Relaxed structures from a DFT study of Si on Zr's site next to interstitial O in ZrO2 (P21/c); at a 3-fold site of O

They can include metastable forms, forms that only their symmetry keeps from distorting, and reference structures, such as a clean host or a free molecule. Many lattices were held, and may come from another functional. Learned potentials proposed many of the starting structures, and made any amorphous part.

A supercell with the defect (49 O, 1 Si and 23 Zr atoms, charge +1, net moment 1 μB), relaxed in r2SCAN:
73
Lattice="-6.0151 5.2249 5.2704 -6.0151 -5.2249 5.2704 3.43 0 10.5114" pbc="T T T"
O -3.476 0.957 3.392
Zr -1.805 -0.203 3.736
Zr -4.668 -2.842 4.138
Zr -4.744 2.47 4.212
O -2.976 -1.696 4.493
O -1.088 1.291 5.093
O -5.776 -1.348 5.392
O -0.636 -1.254 5.418
O -5.703 3.7 5.639
O -3.959 -3.53 6.026
O -3.856 1.644 6.026
Zr -2.215 -2.389 6.361
Zr -2.193 2.824 6.354
Zr -7.319 2.769 6.495
Zr 0.053 0.253 6.735
Zr -5.08 0.196 6.794
O -3.374 -0.902 7.116
O -6.665 -3.903 7.667
O -6.663 1.325 7.807
O -1.444 1.326 7.782
O -6.227 -1.332 8.018
O -0.995 -1.339 8.024
O -6.249 3.877 8.111
O -9.444 0.97 8.618
O 1.053 1.074 8.556
O -4.359 -4.356 8.657
O -4.319 0.921 8.703
Zr -7.781 -0.226 9.025
Zr -2.595 -0.194 9.002
Zr -5.523 -2.846 9.36
Zr -5.535 2.402 9.468
O -3.807 -1.707 9.681
O 1.63 -0.835 9.682
O -9.024 -1.662 9.773
O -3.847 3.531 9.815
O -7.115 1.274 10.423
O -1.954 1.276 10.417
O -6.652 -1.266 10.649
O -1.46 -1.281 10.616
O 0.431 1.66 11.242
O -4.79 -3.453 11.258
O -4.817 1.806 11.42
Zr -3.094 -2.323 11.573
Zr -3.101 2.904 11.73
Zr -11.14 0.141 11.995
Zr -5.998 0.218 12.061
Zr -0.807 0.241 12.058
O -4.25 -0.837 12.323
O -9.42 -0.947 12.401
O 0.871 -0.948 12.357
O -4.122 4.591 12.395
O -2.451 -3.85 12.952
O -7.598 1.335 13.042
O -2.369 1.444 13.056
O -7.081 -1.345 13.304
O -1.935 -1.319 13.257
O -2.069 4.166 13.481
Si -3.403 -5.004 13.829
O -5.267 0.84 13.974
Zr -8.684 -0.256 14.275
Zr -3.493 -0.218 14.262
Zr -6.525 2.315 14.648
O -4.438 3.098 14.567
Zr -6.379 -2.834 14.695
O -4.698 -1.676 15.007
O -2.767 -4.216 15.345
O -8.004 1.239 15.659
O -2.83 1.194 15.693
O -7.492 -1.312 15.992
O -5.647 1.738 16.522
Zr -3.939 -2.387 16.88
Zr -6.804 0.227 17.297
O -5.154 -0.954 17.649

A supercell with the defect (49 O, 1 Si and 23 Zr atoms, charge +1, net moment 1 μB), relaxed in HSE06:
73
Lattice="-6.0151 5.2249 5.2704 -6.0151 -5.2249 5.2704 3.43 0 10.5114" pbc="T T T"
O -3.465 0.966 3.377
Zr -1.811 -0.209 3.739
Zr -4.666 -2.842 4.141
Zr -4.744 2.469 4.222
O -2.985 -1.682 4.512
O -1.076 1.291 5.081
O -5.788 -1.356 5.404
O -0.646 -1.255 5.433
O -5.718 3.688 5.656
O -3.949 -3.549 6.006
O -3.847 1.627 6.007
Zr -2.215 -2.388 6.362
Zr -2.197 2.826 6.352
Zr -7.314 2.755 6.519
Zr 0.062 0.265 6.733
Zr -5.069 0.194 6.796
O -3.385 -0.923 7.133
O -6.65 -3.903 7.653
O -6.65 1.314 7.81
O -1.433 1.323 7.77
O -6.241 -1.331 8.03
O -1.011 -1.346 8.036
O -6.265 3.867 8.127
O 1.065 1.108 8.527
O -4.347 -4.343 8.631
O -9.436 0.987 8.603
O -4.303 0.938 8.681
Zr -7.786 -0.226 9.033
Zr -2.593 -0.197 9.001
Zr -5.517 -2.852 9.353
Zr -5.525 2.396 9.477
O -3.82 -1.685 9.7
O 1.611 -0.825 9.666
O -9.037 -1.646 9.795
O -3.859 3.548 9.832
O -7.101 1.277 10.422
O -1.929 1.269 10.405
O -1.474 -1.288 10.627
O -6.668 -1.264 10.66
O -4.776 -3.473 11.223
O 0.441 1.652 11.231
O -4.796 1.783 11.4
Zr -3.104 -2.317 11.571
Zr -3.094 2.911 11.725
Zr -11.133 0.14 11.993
Zr -5.991 0.22 12.068
Zr -0.799 0.244 12.063
O -9.433 -0.969 12.419
O 0.868 -0.961 12.367
O -4.265 -0.861 12.352
O -4.128 4.586 12.403
O -2.436 -3.848 12.931
O -7.586 1.33 13.036
O -2.356 1.454 13.052
O -7.092 -1.349 13.311
O -1.947 -1.312 13.27
O -2.075 4.168 13.478
Si -3.399 -4.988 13.811
O -5.257 0.861 13.957
Zr -8.69 -0.263 14.271
Zr -3.499 -0.22 14.27
O -4.453 3.141 14.587
Zr -6.36 -2.844 14.69
Zr -6.534 2.301 14.653
O -4.714 -1.647 15.04
O -2.75 -4.222 15.319
O -7.994 1.234 15.647
O -2.82 1.192 15.692
O -7.503 -1.311 15.999
O -5.635 1.722 16.508
Zr -3.953 -2.375 16.892
Zr -6.798 0.227 17.299
O -5.167 -0.964 17.678

A supercell with the defect (49 O, 1 Si and 23 Zr atoms, charge +1, net moment 1 μB), relaxed in PBEsol:
73
Lattice="-6.0151 5.2249 5.2704 -6.0151 -5.2249 5.2704 3.43 0 10.5114" pbc="T T T"
O -3.473 0.953 3.391
Zr -1.802 -0.211 3.734
Zr -4.668 -2.846 4.138
Zr -4.743 2.461 4.21
O -2.977 -1.697 4.495
O -1.086 1.289 5.094
O -5.78 -1.342 5.39
O -0.638 -1.254 5.415
O -5.688 3.705 5.639
O -3.955 -3.525 6.026
O -3.855 1.646 6.024
Zr -2.213 -2.384 6.36
Zr -2.193 2.831 6.351
Zr -7.313 2.779 6.483
Zr 0.044 0.258 6.733
Zr -5.082 0.204 6.795
O -3.38 -0.904 7.118
O -6.662 -3.898 7.672
O -6.661 1.33 7.803
O -1.445 1.329 7.781
O -6.227 -1.332 8.019
O -1.005 -1.341 8.021
O -6.249 3.878 8.107
O -9.447 0.962 8.622
O 1.042 1.071 8.558
O -4.353 -4.352 8.655
O -4.317 0.921 8.697
Zr -7.778 -0.231 9.024
Zr -2.594 -0.204 9.001
Zr -5.527 -2.851 9.362
Zr -5.536 2.396 9.464
O -3.813 -1.705 9.687
O 1.634 -0.825 9.707
O -9.019 -1.669 9.769
O -3.849 3.53 9.812
O -7.112 1.274 10.421
O -1.948 1.272 10.415
O -1.464 -1.281 10.615
O -6.654 -1.264 10.65
O 0.432 1.666 11.244
O -4.785 -3.459 11.26
O -4.809 1.797 11.407
Zr -3.091 -2.317 11.575
Zr -3.097 2.907 11.725
Zr -11.138 0.153 11.998
Zr -6 0.227 12.059
Zr -0.806 0.247 12.058
O -4.256 -0.841 12.33
O -9.419 -0.942 12.399
O 0.868 -0.95 12.362
O -4.137 4.575 12.4
O -2.447 -3.85 12.951
O -7.594 1.335 13.039
O -2.365 1.441 13.052
O -7.082 -1.345 13.303
O -1.938 -1.322 13.256
O -2.066 4.152 13.473
Si -3.402 -5.019 13.833
O -5.259 0.849 13.97
Zr -8.68 -0.261 14.273
Zr -3.491 -0.224 14.26
Zr -6.526 2.312 14.649
O -4.443 3.095 14.606
Zr -6.386 -2.836 14.698
O -4.701 -1.677 15.006
O -2.757 -4.209 15.356
O -8.001 1.235 15.658
O -2.825 1.196 15.69
O -7.493 -1.312 15.988
O -5.648 1.737 16.528
Zr -3.937 -2.379 16.88
Zr -6.802 0.232 17.296
O -5.151 -0.948 17.647

A supercell with the defect (49 O, 1 Si and 23 Zr atoms, charge +1, net moment 1 μB), relaxed in RPBE:
73
Lattice="-6.0151 5.2249 5.2704 -6.0151 -5.2249 5.2704 3.43 0 10.5114" pbc="T T T"
O -3.483 0.948 3.41
Zr -1.804 -0.206 3.739
Zr -4.671 -2.845 4.141
Zr -4.745 2.467 4.208
O -2.97 -1.707 4.482
O -1.1 1.29 5.1
O -5.766 -1.338 5.387
O -0.626 -1.252 5.412
O -5.692 3.709 5.633
O -3.863 1.659 6.045
O -3.97 -3.511 6.051
Zr -2.213 -2.384 6.365
Zr -2.19 2.83 6.354
Zr -7.316 2.78 6.49
Zr 0.043 0.255 6.735
Zr -5.085 0.201 6.793
O -3.366 -0.882 7.097
O -6.676 -3.901 7.677
O -6.673 1.331 7.809
O -1.459 1.329 7.789
O -6.214 -1.335 8.012
O -0.987 -1.336 8.017
O -6.238 3.879 8.107
O -9.448 0.958 8.634
O 1.035 1.06 8.571
O -4.372 -4.376 8.686
O -4.335 0.901 8.727
Zr -7.776 -0.23 9.022
Zr -2.597 -0.196 9.004
Zr -5.527 -2.848 9.362
Zr -5.54 2.399 9.469
O -3.791 -1.734 9.656
O 1.618 -0.858 9.683
O -9.014 -1.675 9.752
O -3.833 3.507 9.793
O -7.127 1.271 10.427
O -1.97 1.277 10.426
O -6.638 -1.265 10.643
O -1.449 -1.276 10.612
O -4.807 -3.427 11.285
O 0.426 1.668 11.255
O -4.834 1.827 11.443
Zr -3.089 -2.319 11.572
Zr -3.102 2.904 11.731
Zr -11.142 0.147 12.001
Zr -6.001 0.22 12.06
Zr -0.811 0.242 12.06
O -4.229 -0.804 12.291
O -9.407 -0.926 12.383
O 0.875 -0.939 12.352
O -4.118 4.603 12.371
O -2.455 -3.841 12.963
O -7.612 1.339 13.047
O -2.376 1.442 13.059
O -7.07 -1.348 13.298
O -1.925 -1.322 13.255
O -2.06 4.162 13.479
Si -3.407 -5.014 13.838
O -5.286 0.809 13.996
Zr -8.679 -0.257 14.279
Zr -3.491 -0.22 14.259
O -4.434 3.065 14.525
Zr -6.525 2.318 14.646
Zr -6.392 -2.835 14.7
O -4.683 -1.702 14.977
O -2.778 -4.209 15.369
O -8.013 1.238 15.668
O -2.839 1.195 15.695
O -7.479 -1.311 15.988
O -5.652 1.756 16.535
Zr -3.929 -2.39 16.872
Zr -6.802 0.232 17.297
O -5.141 -0.941 17.623
